{"compound": "InAlN2", "space_group": "P3m1", "system": "(11-20) surface, 9.9 Å film", "method": "PBE0@PBE", "computed E_g (direct) [eV]": 2.752, "measured": "Al0.5In0.5N (alloy, wurtzite, P63mc): optical gap = 2.56 eV (film, sputtered on sapphire, degenerate n-type 10^20-10^21 cm-3, Burstein-Moss shifted)"}
{"compound": "tetragonal ordered Ga0.75Al0.25As", "space_group": "P-42m, no. 111", "system": "substitutional Fe impurity at the Ga site (FeGa) (site 2 of 2), biaxial ε_∥ = -1.2% on (001), doping level 1/12", "method": "MS2", "remark": "doubtful: it includes the strain energy of another functional's geometry", "ΔE_sub [eV]": 1.8}
{"compound": "Al4Ga2Se3S3", "system": "sheet", "method": "DFT (PBE)", "remark": "doubtful", "direction-averaged hole mass m_h (harmonic mean) [mₑ]": 2.807}
{"compound": "orthorhombic NiSiTi(001) slab", "system": "10.4 Å slab", "method": "DFT (PBEsol)", "work function Φ [eV]": 4.0}
{"compound": "monoclinic ordered Mg0.5Zn0.5SiO3", "space_group": "Cm, no. 8", "method": "HSE06@PBE", "computed electronic band gap [eV]": 5.6}
{"compound": "wurtzite aluminum nitride", "space_group": "P63mc, no. 186", "system": "substitutional O impurity at the N site (ON), biaxial ε_∥ = +2.4% on (0001), doping level 1/24", "method": "SevenNet-l3i5+D3(BJ) (machine-learned potential)", "ΔE_sub [eV]": -1.6}
{"compound": "MnFeAuAl", "space_group": "F-43m", "system": "Co substituting for Au, 1 in 8", "method": "r2SCAN meta-GGA", "density of states within about 0.4 eV of the Fermi energy [states/eV per atom]": 0.522, "near-E_F spin polarization [%]": 20.69, "total spin magnetic moment of the cell [Bohr magnetons]": 38.67, "maximum atom-resolved spin moment [Bohr magnetons]": 3.383}
{"compound": "1T-chromium ditelluride", "system": "substitutional Br impurity at the Te site (BrTe), 1/18 substitution", "method": "rev-vdW-DF2", "density of states within about 0.4 eV of the Fermi energy [states/eV per atom]": 0.496, "near-E_F spin polarization [%]": 47.49, "total spin magnetic moment of the cell [Bohr magnetons]": 22.26, "maximum atom-resolved spin moment [Bohr magnetons]": 2.800}
{"compound": "chalcopyrite CuInSe2", "space_group": "I-42d", "system": "(110) surface, 8.1 Å film", "method": "HSEsol", "computed E_g (direct) [eV]": 1.545, "measured": "bulk CuInSe2 (tetragonal, I-42d): band gap = 1.01 eV (direct)"}
{"compound": "monoclinic ordered In0.375Ga0.625P0.75As0.125Sb0.125", "space_group": "Cm, no. 8", "method": "AM05", "average volume per atom [Å³ per atom]": 24}
{"compound": "C54 titanium disilicide", "system": "substitutional Sb impurity at the Si site (SbSi), biaxial ε_∥ = +2.4% on (001), 4.17% Sb", "method": "DFT (PBE)", "a-axis length [Å]": 4.919, "b [Å]": 8.463, "c-axis length [Å]": 8.565, "avg. dopant–NN distance (10 neighbors) [Å]": 2.811, "volume change per atom [%]": 0.623}
{"compound": "Sb4Se3Te3", "space_group": "C2/m", "system": "sheet, 2 layers", "method": "PBE+D3(BJ)", "average electron effective mass [mₑ]": 0.10}
{"compound": "MnP-type cobalt arsenide(001) slab", "system": "5.9 Å slab", "method": "DFT (PBE)", "density of states within about 0.2 eV of the Fermi energy [states/eV per atom]": 0.589, "maximum atom-resolved spin moment [Bohr magnetons]": 0.000}
{"compound": "monoclinic Al8KY", "space_group": "C2/m, no. 12", "method": "PET-OMat-S (machine-learned potential)", "bulk elastic modulus [GPa]": 56}
{"compound": "trigonal AsGa3PSb(11-20) slab", "space_group": "P3m1, no. 156", "system": "6.1 Å slab", "method": "DFT (PBEsol)", "ionisation energy [eV]": 5.0}
{"compound": "GeSi9", "space_group": "R3m", "system": "neutral Si vacancy (site 4 of 9), 30-atom cell, Si-rich", "method": "DFT-LDA", "E_form [eV]": 3.5}